* an O vacancy near the interface of SiO2 on Si(001) (model 2), 5.2 Å into the amorphous SiO2 from interface 1, at a site bonded to 2 Si: r²SCAN (remark: one site in one model; a metastable level in HSE06; the same calculation in HSE06 missed its lab check) transition level above valence band of Si (+2/+1) 0.18 eV
* interstitial H near the interface of Si4O5N2 on Si(001), 1.3 Å into the Si from interface 1, bonded to 1 Si at charge +1, bonded to 1 Si at charge -1: HSE (remark: one site in one model; one charge is only metastable; includes a wider rearrangement of the stack; a lower state of another sort isn't counted; its depth differs with its charge; this method missed its lab check) transition level above valence band of Si (+1/0) 1.27 eV, transition level below conduction band of Si (+1/0) -0.14 eV, transition level above valence band of amorphous Si4O5N2 (+1/0) 3.76 eV, transition level below conduction band of amorphous Si4O5N2 (+1/0) 2.24 eV
* interstitial H near the interfaces of HfO2 over SiO2 on Si(001), 6.5 Å into Si, measured from interface 1, the upper (001) Si face in contact with SiO2, 2 Si bonds (q = +1), 1 Si bonds (q = -1): r²SCAN (remark: one site in one model; a metastable level in HSE06; its depth differs with its charge; the same calculation in HSE06 missed its lab check) transition level above valence band of Si (+1/0) 0.60 eV
* N dangling bond (backed by two Si) near the interface of Si3N4 on Si(001), a-Si3N4 side of interface 2, d = 4.2 Å: TASK (remark: one site in one model; one charge is only metastable; the glass itself may hold the carrier; the same calculation in HSE06 missed its lab check) transition level above valence band of Si (0/-1) -0.90 eV
* V_O near the HfO2/Si(001) interface, Si(001)/a-HfO2, lower interface (#2), 2.6 Å into the HfO2, bonded to 3 Hf: TASK (remark: one site in one model; one charge is only metastable; the glass itself may hold the carrier; a lower structure may be missing; the same calculation in HSE06 missed its lab check) transition level above valence band of Si (+2/+1) 1.09 eV
* interstitial H near the interface of Hf0.5Zr0.5O2/SiO2 on Si(001), 6.5 Å into the Si from interface 1, the upper (001) face of Si against SiO2, bonded to 2 Si at charge +1, bonded to 1 Si at charge -1: HSE (remark: one site in one model; a metastable level; this method missed its lab check) transition level above valence band of Si (0/-1) 0.68 eV, transition level below conduction band of Si (0/-1) 0.45 eV, transition level above valence band of amorphous SiO2 (0/-1) 4.65 eV, transition level below conduction band of amorphous SiO2 (0/-1) 2.82 eV, transition level above valence band of amorphous Hf0.5Zr0.5O2 (0/-1) 3.79 eV, transition level below conduction band of amorphous Hf0.5Zr0.5O2 (0/-1) 1.52 eV